Calculated properties

formula	case	theory	remark	result
SiMe3(NHSiMe3) adsorbed on amorphous Al2O3 with 7.2 F per nm²	coverage 0.45 per nm², intact	rev-vdW-DF2//r2SCAN+rVV10	not checked against measurements; one small patch, and a learned potential made the glass; the surface is metastable, as it has a lower form; a bond of the surface opens	E_ads (negative for stable adsorption) -1.64 eV
Hf(OMe)4 adsorbed on Si(100)-(2×1), with one H on each dimer atom	coverage 0.85 per nm², intact	RPBE-D3//r2SCAN+rVV10	not checked against measurements; counts from the monomer, though the vapour can be largely dimers	E_ads (negative for stable adsorption) -0.49 eV
MoCl5 adsorbed on Mo(110) precovered with 10.7 NH per nm²	1.12 nm² cell	r2SCAN+rVV10//rev-vdW-DF2	the same calculation in rev-vdW-DF2 missed its lab check on clean surfaces; the layer rearranges into a higher form than its reference, and a lower one may exist; an adsorbed state may be short-lived	adsorption energy (negative values indicate binding) -3.59 eV
CH3 adsorbed on Ru(0001) precovered with 1.9 (EtCp) per nm²	1.59 nm² cell	RPBE//rev-vdW-DF2	the same calculation in rev-vdW-DF2 missed its lab check on clean surfaces	adsorption energy (negative values indicate binding) -1.28 eV